First-principles data

We ran r²SCAN+SOC on Cu incorporated on the Ag sublattice (site 2 of 3) in Ni2AgIn in P-6m2 (1/9 substitution) and found that its electronic density of states near the Fermi level (within about 0.4 eV) is 0.904 states/eV per atom. When the (11-20) surface of CsCdTlCl6 in P312 (10.2 Å film) is calculated with HISS, the ionization potential (IP) is 8.75 eV. When Ba substituting for La in NaLa2RuO6 in P21/c (1 in 8) is calculated with r²SCAN (remark: not the ground state), the cell parameter a is 5.638 Å, the length of lattice vector b is 5.911 Å, the c lattice constant is 9.823 Å, the mean dopant–neighbour distance over the 8 closest atoms is 2.753 Å and the ΔV/V (per-atom volumes) is 0.815 %. We ran OFR2 on Hf2PS2 in C2/m and found that its electronic density of states near the Fermi level (within about 0.4 eV) is 0.294 states/eV per atom. When ordered Hf0.75Ti0.25S2 in P2 is calculated with HSE, the calculated widest DOS gap near the Fermi level E_F is 1.349 eV and the calculated HOMO-LUMO gap is 1.349 eV. We ran HSE on the (1 0 0) facet of Ag2ZnSiO4 in I-4 (thickness t = 12.4 Å) and found that its ionization potential (IP) is 7.26 eV. When the (0 0 1) facet of CuP2 in P21/c (thickness t = 13.7 Å) is calculated with HSE06+D3(BJ), the CBM depth below vacuum is 5.20 eV. We ran r²SCAN+D3(BJ) on a 2D form of InGeTe in R-3m (1L nanosheet) and found that its cleaving energy is 0.27 J/m^2. We ran vdW-DF-cx on Ba2MoW5Se6 in Pm (remark: doubtful: it includes the strain energy of another functional's geometry) and found that its ΔH_f is -0.69 eV/atom. When CaMgAgInSe4 in I-4 is calculated with HSE, the volume per atom is 29.4 Å3/atom. We ran HISS on a neutral Zr self-interstitial in Zr3Ti4As4 in Immm (33 atoms per supercell) and found that its electronic density of states near the Fermi level (within about 0.4 eV) is 0.382 states/eV per atom. When CoAg3Ti2Al2 in C222 is calculated with DFT-LDA (remark: doubtful: it includes the strain energy of another functional's geometry), the excess enthalpy over a mechanical mixture of C222 CoAg3Al4 and C222 CoAg3Ti4 is -68.25 meV per atom. We ran DD-PBE0 on Cs2CaCd2O4 in C2/m and found that its calculated widest DOS gap near the Fermi level E_F is 3.579 eV and its calculated HOMO-LUMO gap is 3.579 eV. We ran r²SCAN on a neutral Al vacancy defect (next to 8 Al, 2 Cu and 2 Ti) in TiAgCuAl9 in P4mm (24-atom simulation cell, with respect to the elemental phases) and found that its E_f is 1.28 eV. When MgCuAgTiS4 in I-4 is calculated with r²SCAN, the second-order elastic constant C33 is 83.59 GPa, the second-order elastic constant C44 is 22.72 GPa, the excess enthalpy over a mechanical mixture of I-4 MgAg2TiS4 and I-4 MgCu2TiS4 is 0.010 meV per atom, the isotropic Poisson ratio (VRH) is 0.384, the longitudinal wave speed c_L in a polycrystal is 5.020 km/s and the shear sound speed (polycrystalline) is 2.177 km/s. We ran r²SCAN on a neutral C vacancy defect (next to 1 Ti and 5 Zr) in Zr2TiC2 in C2/m (30-atom simulation cell, with respect to the elemental phases) and found that its E_f is 2.49 eV. We ran GGA-PBEsol on the (1 0 0) facet of ScZnSn in Pnma (thickness t = 13.3 Å) and found that its work function Φ is 4.37 eV. We ran r²SCAN on Nb incorporated on the Mo sublattice (site 2 of 4) in TaMo15 in Pm-3m (1/30 substitution) and found that its substitution energy is -0.41 eV. When Zr2Sb in I4/mmm is calculated with DFT-LDA, the electronic density of states near the Fermi level (within about 0.4 eV) is 0.698 states/eV per atom. We ran GGA-PBEsol on Pb8Se3TeS4 in Pm and found that its ΔH_f is -0.50 eV/atom. We ran r²SCAN on Y2ZnGa3 in P3m1 and found that its cell parameter a is 4.335 Å and its c lattice constant is 7.421 Å. When Zn substituting for Cu in ZrRhCuSi2 in I-4m2 (1 in 5) is calculated with r²SCAN, the cell parameter a is 3.773 Å, the c lattice constant is 10.39 Å, the mean dopant–neighbour distance over the 8 closest atoms is 2.540 Å and the ΔV/V (per-atom volumes) is 0.527 %. We ran HSE on a 2D form of ordered GeS0.25Se0.75 in Cmc21 (thickness of 2 layers) and found that its calculated smallest direct gap is 1.695 eV and its harmonic average of the effective mass of holes over crystal directions is 0.286 m0. When the (11-20) surface of BaRh2Sb in R-3m (4.5 Å film) is calculated with HSE, the calculated energy band gap is 0.00 eV.